Calculated properties

Calculations on carbon trapped by the nickel vacancy in Ni2Al3 (space group P-3m1, trigonal) (C coordinated by 4 Al, vacancy formation energy included, referenced to diamond and elemental Ni) with RPBE on rescaled r2SCAN geometries (remark: not checked against measurements) yield a solution energy (without zero-point energy) of 3.69 eV. Calculations on an extra B atom in amorphous Ta50Si20N30 (relaxed from the largest voids, mean over sites) with PBEsol on r2SCAN geometries (remark: not checked against measurements; a learned potential made the glass; the glass settled further at some sites) yield a solution energy (against bulk B) of 0.29 eV. With r2SCAN+rVV10, we obtain for one triplet O2 molecule in amorphous SiO2 (OH/Si = 1/6, modeled as Si36O75H6) (site of lowest insertion energy in one supercell, nearest atom of the unperturbed glass 2.9 Å from its center, tightest contact O–H 2.89 Å) (remark: not checked against measurements; the glass is a bond-switching model; the search can miss sites where the gas takes an electron or reacts) a solution energy (from the free gas, negative if bound) of -0.31 eV and a zero-point correction to the solution energy of 0.02 eV. Calculations on a substitutional Ti impurity at the Ta site in tantalum carbide (space group Fm-3m, cubic) with optB86b-vdW on r2SCAN geometries (remark: not checked against measurements) yield a solution energy (against bulk Ti and bulk Ta) of -0.99 eV. Calculations on interstitial Co in amorphous GeSe2 (defect charge +1, EF at mid-gap, mean over cells (lowest-energy site in each)) with HSE06 on r2SCAN geometries (remark: not checked against measurements; a learned potential made the glass; the guest binds to a flaw of the glass in some cells; the glass settled further in some cells) yield a solution energy (against a free Co atom) of -3.41 eV. With HSE06 on r2SCAN geometries, we obtain for one extra Al atom in phosphosilicate glass whose P:Si atomic ratio is 1:8 (defect charge +2, EF at mid-gap, mean over cells (lowest-energy site in each)) (remark: not checked against measurements; the glass is a bond-switching model; charge or spin leaves the guest in some cells) a solution energy (against a free Al atom) of -2.83 eV. With r2SCAN on r2SCAN+rVV10 geometries, we obtain for one He atom in amorphous SiBCN with 8% H (modelled as Si28B24N54C8H10) (at one cell's lowest site, centred 3.08 Å from the nearest atom of the undisturbed glass, closest contact He to H 3.08 Å) (remark: not checked against measurements; the glass is a bond-switching model) a solution energy (from the free gas, negative if bound) of 0.00 eV. With r2SCAN meta-GGA, we obtain for Ni in an interstitial position in Ta4N3 (space group I4/mmm, tetragonal) (chemically ordered alloy) (remark: not checked against measurements) a solution energy (against bulk Ni) of 2.43 eV. Calculations on one Cl2 molecule in amorphous SiOCN with 11% H (modelled as Si40O40N18C10H14) (at one cell's lowest site, centred 3.14 Å from the nearest atom of the undisturbed glass, closest contact Cl to N 2.52 Å) with rev-vdW-DF2 on r2SCAN+rVV10 geometries (remark: not checked against measurements; the glass is a bond-switching model; for the intact gas, which may also react with the glass) yield a solution energy (from the free gas, negative if bound) of -0.69 eV. Calculations on one Ar atom in a-SiCN:H (39 at.% H, Si36N22C28H54) (site of lowest insertion energy in one supercell, nearest atom of the unperturbed glass 2.23 Å from its center, tightest contact Ar–H 2.72 Å) with rev-vdW-DF2 on r2SCAN+rVV10 geometries (remark: not checked against measurements; the glass is a bond-switching model) yield a solution energy (from the free gas, negative if bound) of -0.12 eV. With r2SCAN meta-GGA, we obtain for Cu on C's site in Ti3SiC2 (space group P63/mmc) (remark: not checked against measurements) a solution energy (against bulk Cu and diamond) of 5.00 eV. With RPBE on r2SCAN geometries, we obtain for Au on Ni's site in NiAl (space group Pm-3m) (rich limits set by the pure elements or spontaneous vacancies, ignoring other compounds) (remark: not checked against measurements) a solution energy (Ni-rich, Au from bulk Au) of 1.04 eV and a solution energy (Al-rich, Au from bulk Au) of 0.00 eV. With r2SCAN meta-GGA, we obtain for borosilicate glass (4 B : 15 Si) with a single Ru interstitial (defect charge +2, EF at mid-gap, mean over cells (lowest-energy site in each)) (remark: not checked against measurements; the glass is a bond-switching model) a solution energy (against bulk Ru) of 6.89 eV and a solution energy (against a free Ru atom) of 0.62 eV. With RPBE on r2SCAN geometries, we obtain for Li in an interstitial position in dititanium nitride (space group P42/mnm, tetragonal) (remark: not checked against measurements) a solution energy (against bulk Li) of 3.48 eV. Calculations on a-C:H (36% H) containing one added Ru atom (defect charge +1, EF at mid-gap, mean over cells (lowest-energy site in each)) with DD-PBE0 on r2SCAN geometries (remark: not checked against measurements; the glass is a bond-switching model) yield a solution energy (against a free Ru atom) of -2.23 eV. Calculations on interstitial Cu in amorphous Si2N2O (defect charge +2, EF at mid-gap, mean over cells (lowest-energy site in each)) with DD-PBE0 on r2SCAN geometries (remark: not checked against measurements; a learned potential made the glass; the guest binds to a flaw of the glass in some cells; the glass settled further in some cells) yield a solution energy (against a free Cu atom) of 0.53 eV. With RPBE on r2SCAN geometries, we obtain for a substitutional Au impurity at the Ti site in titanium disilicide (space group Fddd, orthorhombic) (remark: not checked against measurements) a solution energy (against bulk Au and bulk Ti) of 2.94 eV. With DD-PBE0 on r2SCAN geometries, we obtain for interstitial Al in amorphous SiBCN containing 8% H (defect charge +1, EF at mid-gap, mean over cells (lowest-energy site in each)) (remark: not checked against measurements; the glass is a bond-switching model; the guest binds to a flaw of the glass in some cells; the glass settled further in some cells) a solution energy (against a free Al atom) of -5.75 eV. Calculations on one Ne atom in organosilica glass (SiCOH) with Si:CH3 = 3:2 (model composition Si27C18O45H54) (site of lowest insertion energy in one supercell, nearest atom of the unperturbed glass 2.35 Å from its center, tightest contact Ne–H 2.49 Å) with r2SCAN+rVV10 (remark: not checked against measurements; the glass is a bond-switching model) yield a solution energy (from the free gas, negative if bound) of -0.12 eV and a zero-point correction to the solution energy of 0.01 eV. With PBE0-D3(BJ) on r2SCAN+rVV10 geometries, we obtain for one Kr atom in hydrogenated amorphous silicon nitride (SiN:H) with 20% H (modelled as Si44N62H26) (at one cell's lowest site, centred 3.13 Å from the nearest atom of the undisturbed glass, closest contact Kr to H 3.13 Å) (remark: not checked against measurements; the glass is a bond-switching model) a solution energy (from the free gas, negative if bound) of -0.41 eV. Calculations on one Kr atom in amorphous phase of HfSiO4 (site of lowest insertion energy in one supercell, nearest atom of the unperturbed glass 2.97 Å from its center, tightest contact Kr–O 3.08 Å) with r2SCAN+rVV10 (remark: not checked against measurements; a learned potential made the glass) yield a solution energy (from the free gas, negative if bound) of -0.22 eV and a zero-point correction to the solution energy of 0.01 eV. With RPBE on r2SCAN geometries, we obtain for a substitutional Si impurity at the N site in Ta4N5 (space group I4/m, tetragonal) (lowest-energy inequivalent site) (remark: not checked against measurements) a solution energy (against bulk Si and N2) of 4.31 eV. With r2SCAN meta-GGA, we obtain for an interstitial In in organosilicate glass (SiCOH), CH3/Si = 1/3 (charge state 0, ground-state site in each structural model, averaged over models) (remark: not checked against measurements; the glass is a bond-switching model) a solution energy (against bulk In) of 2.11 eV and a solution energy (against a free In atom) of -0.29 eV. With r2SCAN meta-GGA, we obtain for interstitial Ru in amorphous Zn2SiO4 (charge state 0, ground-state site in each structural model, averaged over models) (remark: not checked against measurements; a learned potential made the glass) a solution energy (against bulk Ru) of 3.02 eV and a solution energy (against a free Ru atom) of -3.25 eV. With PBEsol on r2SCAN geometries, we obtain for Mn in an interstitial position in tantalum (space group Im-3m, cubic) (remark: not checked against measurements) a solution energy (against bulk Mn) of 3.10 eV. Calculations on one N2 molecule in densified form of amorphous SiO2 (site of lowest insertion energy in one supercell, nearest atom of the unperturbed glass 2.97 Å from its center, tightest contact N–O 2.97 Å) with rev-vdW-DF2 on r2SCAN+rVV10 geometries (remark: not checked against measurements; the glass is a bond-switching model) yield a solution energy (from the free gas, negative if bound) of -0.22 eV. Calculations on the F–vacancy complex in silver (space group Fm-3m, cubic) (fluorine uptake from gaseous F2 at a site bordered by 12 Ag, counting the cost of creating the vacancy) with RPBE on rescaled r2SCAN geometries (remark: not checked against measurements) yield a solution energy (without zero-point energy) of -1.36 eV. Calculations on a substitutional W impurity at the Ta site in tantalum hemicarbide (space group P-3m1, trigonal) (rich limits from the elemental reference phases or the onset of spontaneous vacancy formation, neglecting secondary compound phases) with RPBE on r2SCAN geometries (remark: not checked against measurements) yield a solution energy (Ta-rich, W from bulk W) of 0.82 eV and a solution energy (C-rich, W from bulk W) of -0.18 eV. With PBEsol on rescaled r2SCAN geometries, we obtain for Cl trapped at a vacancy of Ti in TiN (space group Fm-3m) (Cl next to 6 N and 4 Ti, including the vacancy's formation, Cl taken from HCl with release of H2, removed Ti referred to the pure element) (remark: not checked against measurements) a solution energy (without zero-point energy) of 10.11 eV and a solution energy (with zero-point energy from r2SCAN) of 10.13 eV. Calculations on one Ne atom in organosilicate glass (SiCOH) with CH3/Si = 1 (Si22C22O33H66 model) (site of lowest insertion energy in one supercell, nearest atom of the unperturbed glass 2.48 Å from its center, tightest contact Ne–H 2.69 Å) with r2SCAN+rVV10 (remark: not checked against measurements; the glass is a bond-switching model) yield a solution energy (from the free gas, negative if bound) of -0.12 eV and a zero-point correction to the solution energy of 0.01 eV. Calculations on an extra Cu atom in amorphous SiO2 with one OH group per six Si (defect charge -1, EF at mid-gap, mean over cells (lowest-energy site in each)) with r2SCAN+rVV10 on r2SCAN geometries (remark: not checked against measurements; the glass is a bond-switching model) yield a solution energy (against bulk Cu) of 3.27 eV and a solution energy (against a free Cu atom) of -0.86 eV. Calculations on a substitutional Mg impurity at the Cu site in copper dialuminide (space group I4/mcm, tetragonal) (rich limits from the elemental reference phases or the onset of spontaneous vacancy formation, neglecting secondary compound phases) with r2SCAN meta-GGA (remark: not checked against measurements) yield a solution energy (Cu-rich, Mg from bulk Mg) of 1.76 eV and a solution energy (Al-rich, Mg from bulk Mg) of 1.28 eV.